{"formula": "Al3InAs4", "sg": "P-43m", "case": "+0.5% uniaxial strain along [110]", "xc": "r2SCAN", "volume [Å³/atom]": 24.2}
{"formula": "hexagonal NbMo2ReS8", "sg": "P-6m2", "xc": "PBE+D3(BJ)", "volume [Å³/atom]": 17.5}
{"formula": "rhombohedral ordered Hf0.5Zr0.5C", "sg": "R-3m", "xc": "r2SCAN", "volume [Å³/atom]": 12.8}
{"formula": "AgReO4", "sg": "I41/a", "xc": "PBE", "shear modulus (Hill average) [GPa]": 4.67, "Young's modulus (Hill average) [GPa]": 13.31, "elastic constant C11 [GPa]": 42.15, "elastic constant C12 [GPa]": 12.71, "elastic constant C13 [GPa]": 31.88, "elastic constant C33 [GPa]": 50.75}
{"formula": "rhombohedral TiTa2NbN4", "sg": "R3m", "case": "at 6 GPa", "xc": "r2SCAN", "density of states within about 0.2 eV of the Fermi level [states/eV per atom]": 0.409}
{"formula": "rhombohedral Zn3SiO5", "sg": "R3m", "xc": "SevenNet-l3i5 (machine-learned potential)", "volume [Å³/atom]": 11.8}
{"formula": "MoW3Se6Te2", "case": "sheet, -1% uniaxial strain in its plane, at right angles to a shortest lattice vector", "xc": "r2SCAN", "remark": "doubtful", "ionization energy [eV]": 4.91}
{"formula": "In3GaS4", "sg": "Pm", "xc": "HSE06@PBE", "computed smallest direct gap [eV]": 1.666}
{"formula": "rhombohedral Al5BN6", "sg": "R3", "case": "uniaxially strained by -1.2% along [0001]", "xc": "PBEsol", "mean transverse strain [%]": 0.261}
{"formula": "BaMgBiCl", "sg": "P4/nmm", "case": "at 0.5 GPa", "xc": "PBEsol", "density of states within about 0.2 eV of the Fermi level [states/eV per atom]": 0.283}
{"formula": "rhombohedral Li3GaO3", "sg": "R32", "xc": "PBEsol", "mean electron effective mass [m_e]": 0.51}
{"formula": "orthorhombic ordered Mg0.5Zn0.5O", "sg": "Pmn21", "case": "+0.8% equibiaxial strain in (001)", "xc": "PBE", "lowest optical phonon at the zone centre (negative if imaginary) [cm⁻¹]": 113.2, "mean electronic relative permittivity": 3.735, "long-wavelength refractive index (mean over directions)": 1.933}